Calculated properties

An ultrathin sheet of Bi₆Te₆SeS₂ was studied in PBE (remark: doubtful: the cell and its end members may not have kept one structure), where its alloy formation energy referenced to the corresponding Bi₂Te₂Se and Bi₂Te₂S sheets equals 2.262 meV/atom.